DFT results

According to r2SCAN shifted to the HSE06 gap, tetragonal AsLiNPa (P4/nmm) has a calculated onset above band gap of 0.26 eV, an onset of direct absorption at 10 per μm of 1.50 eV, a direct absorption at 589 nm of 42 per μm and an efficiency of an ideal solar cell 0.5 μm thick by direct absorption of 10.9 %.